crystal; space group; functional; theoretical electronic band gap [eV]
tetragonal double perovskite Sr2CdWO6; I4/m, no. 87; PW91; 3.10